First-principles data

r²SCAN gives TbCu4Al8 (101) in I4/mmm, tetragonal (terminated by Al over TbCu2Al2) a work function of 4.09 eV.